Relaxed structures from a DFT study of Ti on In's site at the In core of the 90° Shockley partial in InP (F-43m)

They can include metastable forms and reference structures, such as a clean host or a free molecule. Learned potentials proposed many of the starting structures, and made any amorphous part.

The defect in the dipole's cell (In287P288Ti, charge -1, net moment 2 μB), relaxed in r2SCAN:
576
Lattice="20.4103 -20.5032 0.021 22.9027 20.5032 -0.0398 0 0 16.707" pbc="T T T"
P 21.227 -17.518 0.026
In 23.621 -16.655 0.025
P 16.281 -14.091 0.02
P 23.514 -14.095 0.011
In 18.701 -13.239 0.016
P 11.416 -10.667 0.03
P 18.675 -10.676 0.009
In 21.09 -9.823 0.004
In 8.957 -6.376 0.023
In 30.708 -6.429 0.009
P 37.694 -3.922 0
P 8.875 -3.828 0.022
In 3.978 -2.973 0.023
In 1.149 0.433 0.042
P 36.884 2.937 0.01
In 17.363 3.895 -0.011
In 39.297 3.851 -0.009
P 17.435 6.44 -0.004
P 24.596 6.424 -0.012
P 31.883 6.359 0.033
In 19.826 7.285 -0.011
In 27.019 7.268 -0.005
In 34.307 7.251 0.001
P 19.839 9.836 -0.001
P 27.052 9.83 -0.005
In 15.04 10.631 0.02
In 22.237 10.695 -0.008
In 29.472 10.686 0.009
P 29.443 13.249 -0.008
P 22.188 13.251 -0.007
In 17.393 14.035 -0.007
In 24.593 14.106 -0.011
P 24.47 16.661 -0.017
In 19.643 17.498 -0.018
P 3.566 -0.437 0.093
Ti 8.245 0.424 0.057
In 31.875 3.775 0.092
P 15.006 13.178 0.071
In 14.501 0.587 0.174
In 33.195 -3.083 0.257
P 33.941 -0.613 0.87
In 11.985 0.579 1.437
P 35.994 -0.622 1.765
P 12.758 -3.727 1.936
In 12.674 -6.305 2.036
P 30.028 -0.496 1.965
P 22.937 -0.425 2.047
In 25.38 0.447 1.974
P 11.408 3.031 2.009
In 6.758 3.893 2.035
In 13.771 3.935 2.043
In 9.067 7.279 2.026
P 17.628 -17.507 2.112
In 20.037 -16.649 2.113
P 19.913 -14.094 2.103
P 27.086 -14.064 2.067
In 15.028 -13.271 2.109
In 22.319 -13.241 2.097
P 15.035 -10.689 2.1
P 22.285 -10.683 2.09
P 29.449 -10.682 2.072
In 31.86 -9.901 2.079
In 10.216 -9.766 2.125
In 17.462 -9.826 2.099
In 24.684 -9.821 2.087
P 31.845 -7.365 2.08
P 17.516 -7.258 2.1
P 24.719 -7.266 2.08
P 10.234 -7.18 2.112
In 19.942 -6.405 2.089
In 27.12 -6.422 2.075
P 27.223 -3.864 2.059
P 5.25 -3.793 2.119
P 20.095 -3.844 2.09
In 36.515 -3.134 2.104
In 22.519 -2.967 2.069
In 29.621 -3.038 2.069
In 7.675 -2.874 2.123
In 15.277 -2.93 2.056
P 15.87 -0.434 2.1
In 4.83 0.432 2.145
In 18.25 0.428 2.095
In 40.853 0.445 2.075
P 4.394 2.976 2.085
P 18.498 2.984 2.076
P 25.705 2.994 2.051
In 35.544 3.713 2.088
In 28.164 3.822 2.058
In 20.892 3.859 2.075
P 35.506 6.315 2.078
P 21.001 6.416 2.08
P 28.242 6.392 2.075
P 13.835 6.468 2.074
In 30.677 7.24 2.125
In 16.24 7.263 2.084
In 23.404 7.285 2.08
P 16.243 9.808 2.104
P 23.439 9.844 2.083
P 30.705 9.822 2.096
In 18.632 10.669 2.09
In 25.851 10.706 2.084
P 18.582 13.221 2.095
P 25.824 13.269 2.081
In 20.97 14.09 2.082
In 28.241 14.145 2.084
P 20.839 16.645 2.074
In 23.228 17.513 2.065
P 22.852 20.06 2.069
In 34.227 -6.541 2.207
P 7.309 -0.313 2.194
P 33.029 2.882 2.232
P 34.166 -4.006 2.379
In 32.338 0.407 2.594
P 12.294 -0.417 3.84
In 28.823 0.424 4.01
In 37.073 0.415 4.044
P 30.634 -4.077 4.14
In 26.084 -2.986 4.143
In 11.641 -2.884 4.09
P 26.435 -0.439 4.112
P 39.563 -0.437 4.087
P 14.915 2.975 4.116
In 39.284 3.832 4.149
In 10.258 3.931 4.116
In 24.502 3.857 4.145
P 10.256 6.474 4.116
P 21.231 -17.52 4.198
In 23.63 -16.662 4.195
P 16.274 -14.108 4.192
P 23.506 -14.107 4.186
In 18.693 -13.251 4.189
In 25.901 -13.257 4.174
P 11.421 -10.683 4.203
P 18.674 -10.689 4.182
P 25.853 -10.704 4.172
In 28.249 -9.876 4.164
In 13.834 -9.772 4.181
In 21.087 -9.833 4.178
P 21.137 -7.274 4.172
P 28.245 -7.335 4.165
P 13.862 -7.187 4.157
In 30.659 -6.598 4.174
In 16.31 -6.366 4.183
In 23.541 -6.404 4.165
In 9.03 -6.228 4.196
P 37.69 -3.892 4.217
P 16.43 -3.801 4.187
P 23.679 -3.847 4.155
P 9.065 -3.617 4.198
In 3.947 -2.982 4.194
In 18.896 -2.965 4.173
P 3.554 -0.439 4.181
P 19.343 -0.431 4.22
In 1.142 0.431 4.173
In 14.69 0.404 4.184
In 21.777 0.439 4.164
P 29.354 2.944 4.168
P 22.082 2.99 4.156
P 36.846 2.966 4.162
P 7.869 3.101 4.153
In 17.304 3.834 4.157
P 17.405 6.393 4.173
P 24.615 6.42 4.159
P 31.876 6.354 4.236
In 34.31 7.231 4.174
In 12.652 7.285 4.163
In 19.799 7.257 4.168
In 27.036 7.28 4.162
P 12.641 9.823 4.165
P 19.824 9.814 4.176
P 27.082 9.85 4.166
In 15.05 10.615 4.202
In 22.221 10.683 4.171
In 29.504 10.734 4.177
P 22.175 13.24 4.17
P 29.513 13.317 4.165
In 17.388 14.057 4.19
In 24.578 14.099 4.164
P 24.445 16.653 4.156
In 19.63 17.526 4.151
In 31.85 3.773 4.316
P 15.024 13.151 4.252
In 8.35 0.581 4.394
In 32.924 -3.13 4.454
P 32.23 -0.64 5.042
In 10.834 0.588 5.655
P 30.165 -0.648 5.909
P 27.175 -3.902 6.243
P 20.102 -3.849 6.249
In 29.572 -3.141 6.214
In 22.525 -2.976 6.248
P 36.094 -0.48 6.189
P 22.942 -0.437 6.248
In 40.806 0.428 6.186
In 25.351 0.458 6.231
P 11.431 3.035 6.178
P 18.478 2.979 6.248
P 25.688 3.003 6.243
In 20.885 3.843 6.241
In 13.819 3.861 6.221
In 28.132 3.85 6.234
P 13.835 6.416 6.234
In 9.066 7.271 6.218
In 23.402 7.268 6.246
P 25.804 13.242 6.249
In 28.218 14.105 6.247
P 20.831 16.659 6.243
In 23.22 17.525 6.241
P 22.849 20.075 6.213
P 17.599 -17.519 6.281
In 20.015 -16.666 6.282
P 19.9 -14.107 6.28
P 27.081 -14.069 6.278
In 22.307 -13.254 6.274
In 15.068 -13.231 6.282
P 15.052 -10.662 6.264
P 22.274 -10.695 6.269
P 29.448 -10.686 6.255
In 31.853 -9.882 6.279
In 10.218 -9.767 6.287
In 17.477 -9.818 6.269
In 24.673 -9.834 6.257
P 17.528 -7.257 6.257
P 24.7 -7.28 6.256
P 31.84 -7.345 6.286
P 10.23 -7.177 6.282
In 27.103 -6.455 6.255
In 19.951 -6.405 6.259
In 12.671 -6.301 6.267
P 5.205 -3.846 6.273
P 12.741 -3.716 6.27
In 36.482 -3.022 6.29
In 7.614 -2.92 6.271
In 15.245 -2.912 6.297
P 6.989 -0.435 6.331
In 4.623 0.424 6.313
In 18.108 0.434 6.298
P 4.38 2.982 6.272
In 35.632 3.828 6.294
In 6.752 3.885 6.268
P 20.997 6.404 6.252
P 28.234 6.412 6.257
P 35.554 6.395 6.264
In 16.229 7.252 6.264
In 30.667 7.264 6.305
P 16.24 9.799 6.291
P 23.433 9.828 6.254
P 30.702 9.84 6.272
In 18.63 10.664 6.264
In 25.845 10.682 6.253
P 18.585 13.215 6.273
In 20.967 14.102 6.255
In 34.231 -6.525 6.352
P 15.645 -0.373 6.405
P 33.205 2.943 6.402
P 34.171 -3.991 6.458
In 33.745 0.443 6.79
P 10.575 -0.438 8.033
P 26.636 -0.434 8.242
In 29.136 0.424 8.161
In 25.89 -13.208 8.35
P 25.865 -10.66 8.348
In 28.269 -9.834 8.341
P 28.284 -7.284 8.346
P 13.894 -7.233 8.331
In 16.333 -6.396 8.35
In 23.544 -6.401 8.348
P 30.733 -3.907 8.34
P 16.483 -3.842 8.341
P 23.69 -3.839 8.339
In 18.927 -2.985 8.344
In 26.098 -2.961 8.329
In 11.271 -2.905 8.263
P 19.357 -0.45 8.333
P 39.731 -0.444 8.319
In 21.761 0.443 8.319
In 37.308 0.371 8.282
P 7.933 2.982 8.334
P 22.069 2.992 8.334
P 29.396 2.97 8.297
P 14.999 3.108 8.332
In 39.284 3.839 8.346
In 10.293 3.893 8.277
In 17.374 3.904 8.343
In 24.488 3.864 8.331
P 10.255 6.44 8.299
P 24.599 6.42 8.342
In 12.656 7.251 8.321
In 19.83 7.29 8.343
In 27.022 7.264 8.349
P 12.649 9.792 8.332
P 27.054 9.826 8.348
In 22.236 10.698 8.342
P 29.442 13.246 8.345
P 22.183 13.253 8.341
In 24.587 14.106 8.338
P 24.458 16.661 8.326
In 19.624 17.506 8.338
P 21.216 -17.523 8.373
In 23.61 -16.66 8.374
P 16.279 -14.099 8.375
P 23.507 -14.101 8.363
In 18.697 -13.244 8.372
P 11.416 -10.671 8.382
P 18.674 -10.681 8.362
In 13.842 -9.804 8.359
In 21.088 -9.826 8.358
P 21.134 -7.264 8.353
In 30.684 -6.457 8.364
In 8.952 -6.367 8.375
P 37.671 -3.897 8.372
P 8.853 -3.812 8.374
In 3.967 -2.98 8.37
P 3.537 -0.443 8.434
In 1.114 0.425 8.371
In 8.188 0.407 8.398
P 36.875 2.929 8.361
P 17.44 6.447 8.352
P 31.884 6.357 8.39
In 34.311 7.243 8.359
P 19.839 9.84 8.353
In 15.041 10.639 8.378
In 29.474 10.683 8.364
P 15 13.184 8.43
In 17.378 14.06 8.355
In 14.54 0.595 8.544
In 31.878 3.773 8.453
In 33.112 -3.062 8.581
P 33.82 -0.649 9.115
In 12.054 0.595 9.819
P 12.754 -3.722 10.282
P 30.002 -0.501 10.35
P 35.982 -0.533 10.257
In 25.388 0.443 10.33
P 27.083 -14.061 10.423
P 22.283 -10.686 10.444
P 29.451 -10.681 10.425
In 31.862 -9.894 10.434
In 24.682 -9.825 10.442
P 31.849 -7.359 10.434
P 24.714 -7.27 10.436
In 19.942 -6.404 10.443
In 27.114 -6.426 10.43
In 12.672 -6.3 10.386
P 27.212 -3.869 10.42
P 20.097 -3.843 10.443
In 22.522 -2.966 10.424
In 29.61 -3.043 10.427
In 15.279 -2.929 10.408
P 22.942 -0.425 10.401
In 40.869 0.437 10.426
P 4.392 2.977 10.434
P 11.423 3.038 10.369
P 18.504 2.985 10.43
P 25.708 2.992 10.406
In 28.168 3.817 10.413
In 6.754 3.896 10.397
In 13.784 3.943 10.398
In 20.896 3.858 10.428
P 35.509 6.303 10.434
P 21.003 6.415 10.432
P 28.244 6.388 10.43
P 13.841 6.477 10.43
In 9.066 7.28 10.381
In 16.244 7.27 10.44
In 23.405 7.283 10.432
P 23.436 9.842 10.434
In 18.633 10.676 10.442
In 25.848 10.7 10.435
P 18.582 13.227 10.444
P 25.813 13.261 10.43
In 20.97 14.094 10.432
In 28.229 14.128 10.436
P 20.842 16.646 10.42
In 23.228 17.513 10.415
P 22.873 20.061 10.426
P 17.623 -17.514 10.465
In 20.03 -16.656 10.466
P 19.913 -14.098 10.457
In 15.027 -13.276 10.464
In 22.318 -13.244 10.452
P 15.036 -10.693 10.452
In 10.216 -9.764 10.475
In 17.462 -9.827 10.452
P 17.516 -7.259 10.451
P 10.231 -7.176 10.463
P 5.227 -3.816 10.47
In 36.508 -3.025 10.47
In 7.649 -2.915 10.502
P 15.904 -0.442 10.461
In 4.787 0.431 10.496
In 18.275 0.428 10.451
In 35.561 3.692 10.46
In 30.681 7.234 10.484
P 16.244 9.815 10.46
P 30.706 9.819 10.452
In 34.225 -6.5 10.56
P 7.237 -0.378 10.615
P 33.039 2.865 10.586
P 34.165 -3.968 10.7
In 32.342 0.378 10.908
P 12.321 -0.421 12.208
In 11.646 -2.886 12.441
In 28.816 0.427 12.386
In 37.219 0.416 12.353
In 23.631 -16.663 12.55
P 16.284 -14.1 12.546
P 23.509 -14.108 12.54
In 25.903 -13.254 12.53
In 18.701 -13.245 12.542
P 18.678 -10.684 12.536
P 25.855 -10.701 12.527
In 28.252 -9.871 12.517
In 13.834 -9.774 12.53
In 21.091 -9.829 12.532
P 21.138 -7.27 12.527
P 28.249 -7.33 12.519
P 13.863 -7.189 12.505
In 30.663 -6.588 12.525
In 16.311 -6.368 12.535
In 23.542 -6.402 12.521
P 30.645 -4.067 12.497
P 37.709 -3.882 12.547
P 16.434 -3.804 12.537
P 23.68 -3.846 12.514
In 18.898 -2.964 12.524
In 26.086 -2.986 12.507
P 26.43 -0.439 12.478
P 39.689 -0.436 12.498
In 1.167 0.432 12.537
In 14.715 0.4 12.537
In 21.784 0.439 12.519
P 29.357 2.946 12.527
P 14.919 2.973 12.471
P 22.083 2.991 12.511
P 36.873 2.968 12.537
P 7.868 3.107 12.512
In 17.307 3.835 12.51
In 39.294 3.841 12.51
In 10.261 3.936 12.468
In 24.503 3.858 12.498
P 17.407 6.393 12.526
P 24.615 6.421 12.512
P 10.257 6.478 12.472
In 34.312 7.229 12.523
In 12.653 7.291 12.516
In 19.801 7.257 12.519
In 27.036 7.281 12.513
P 12.643 9.83 12.521
P 19.827 9.813 12.525
P 27.081 9.852 12.518
In 22.223 10.684 12.522
In 29.504 10.734 12.531
P 22.177 13.24 12.52
P 29.512 13.317 12.519
In 17.392 14.071 12.536
In 24.58 14.099 12.518
P 24.449 16.654 12.508
In 19.657 17.528 12.51
P 21.232 -17.521 12.553
P 11.421 -10.685 12.553
In 9.032 -6.232 12.555
P 9.069 -3.622 12.563
In 3.951 -2.985 12.553
P 3.583 -0.438 12.567
P 19.354 -0.431 12.581
P 31.882 6.34 12.593
In 15.05 10.63 12.554
P 15.026 13.168 12.599
In 8.353 0.587 12.742
In 31.863 3.752 12.668
In 32.941 -3.118 12.788
P 32.264 -0.629 13.425
In 10.837 0.588 14.003
P 30.191 -0.631 14.275
P 36.179 -0.479 14.498
P 11.425 3.035 14.535
P 17.616 -17.514 14.643
In 20.028 -16.657 14.641
P 19.908 -14.098 14.634
P 27.086 -14.065 14.634
In 15.073 -13.225 14.632
In 22.315 -13.247 14.629
P 15.053 -10.657 14.617
P 22.28 -10.688 14.623
P 29.453 -10.677 14.609
In 31.857 -9.871 14.634
In 10.219 -9.771 14.638
In 17.478 -9.815 14.622
In 24.678 -9.827 14.612
P 17.528 -7.255 14.611
P 24.709 -7.273 14.611
P 31.85 -7.332 14.639
P 10.234 -7.185 14.635
In 19.951 -6.403 14.613
In 27.112 -6.446 14.609
In 12.675 -6.31 14.617
P 27.198 -3.893 14.602
P 5.22 -3.832 14.631
P 20.101 -3.848 14.604
P 12.753 -3.727 14.613
In 29.596 -3.123 14.571
In 22.523 -2.975 14.604
In 36.52 -3.026 14.623
In 7.634 -2.903 14.645
In 15.252 -2.918 14.647
P 22.936 -0.435 14.609
In 40.897 0.44 14.564
In 25.341 0.463 14.589
P 4.384 2.982 14.627
P 18.477 2.979 14.603
P 25.686 3.007 14.598
In 20.884 3.844 14.595
In 35.653 3.844 14.641
In 6.755 3.888 14.636
In 13.812 3.86 14.572
In 28.13 3.858 14.585
P 13.834 6.415 14.586
P 20.997 6.405 14.605
P 28.232 6.418 14.611
P 35.557 6.407 14.62
In 9.069 7.28 14.572
In 16.228 7.252 14.615
In 23.402 7.271 14.599
P 16.241 9.8 14.639
P 23.434 9.832 14.608
P 30.701 9.838 14.625
In 18.633 10.659 14.614
In 25.847 10.688 14.606
P 18.593 13.209 14.614
P 25.81 13.249 14.603
In 20.976 14.094 14.611
In 28.226 14.116 14.602
P 20.85 16.649 14.601
In 23.238 17.521 14.602
P 22.913 20.073 14.595
In 34.241 -6.512 14.703
In 4.681 0.429 14.693
In 18.111 0.433 14.656
In 30.667 7.262 14.654
P 34.198 -3.969 14.803
P 7.08 -0.396 14.784
P 15.649 -0.379 14.764
P 33.23 2.933 14.77
In 33.876 0.449 15.122
P 10.472 -0.489 16.359
In 29.121 0.436 16.505
In 11.3 -2.917 16.61
P 26.629 -0.429 16.595
In 37.37 0.399 16.553
P 29.392 2.978 16.649
In 10.262 3.879 16.629
In 25.896 -13.198 16.704
P 25.875 -10.649 16.702
In 13.843 -9.804 16.712
In 28.28 -9.818 16.695
P 21.136 -7.261 16.707
P 28.306 -7.264 16.699
P 13.895 -7.233 16.685
In 16.333 -6.397 16.704
In 23.546 -6.398 16.701
P 30.788 -3.865 16.697
P 16.482 -3.843 16.697
P 23.692 -3.837 16.693
In 18.925 -2.986 16.699
In 26.1 -2.958 16.68
P 19.35 -0.45 16.694
P 39.764 -0.449 16.667
In 21.753 0.445 16.677
P 7.918 2.905 16.689
P 22.066 2.993 16.689
P 14.984 3.096 16.685
In 24.485 3.868 16.684
P 10.249 6.432 16.651
In 12.65 7.244 16.673
P 12.647 9.786 16.684
